Sn substituting for Sb in In2PSb (R3m) (1 in 7) was studied in PET-MAD-S 1.6 (machine-learned potential), where its substitution energy E_sub equals 0.92 eV.
CrMo (Pm-3m) was studied in MACE-MPA-0 (machine-learned potential), where its alloy formation energy referenced to the Im-3m phases of chromium and molybdenum equals 62.31 meV per atom.
A neutral vacant Ga site in AlGaInN₃ (No. 156) (-1.5% biaxial strain in the (0001) plane of the ordered structure, 24-atom supercell) was studied in DFT (PBE) (remark: doubtful: the moment doesn't fit the electron count, so bands are partly filled on this k-mesh), where its total magnetic moment per cell equals 1.427 Bohr magnetons and its largest atomic spin magnetic moment equals 0.411 Bohr magnetons.
CuCa₂O₂Cl₂ (No. 139) was studied in DFT (r2SCAN), where its mean density of states in a window of roughly ±0.2 eV centred on EF equals 0.117 states/eV per atom.
rock-salt NiO was studied in DFT (PBEsol) (remark: not the ground state), where its mean density of states in a window of roughly ±0.2 eV centred on EF equals 0.874 states/eV per atom, its spin polarization ratio near the Fermi energy equals -20.50 % and its largest atomic spin magnetic moment equals 0.954 Bohr magnetons. As measured, it has an ordered moment of 1.81 μB (single crystal, for Ni, spin moment gS, neutron diffraction).
Within hybrid DFT (HSE06), a neutral Si self-interstitial in Ge₂SiN₄ (No. 11) (simulation box of 28 atoms) is found to have a calculated HOMO-LUMO energy gap ΔEHL of 1.765 eV.
ordered In₀.₄Ga₀.₄Al₀.₂P (No. 8) was studied in HSE06@PBE, where its calculated electronic band gap equals 2.14 eV.
A neutral C self-interstitial in graphite (C) (No. 194) (supercell size: 48 atoms, reference: pure elements) was studied in rev-vdW-DF2, where its E_f equals 7.07 eV.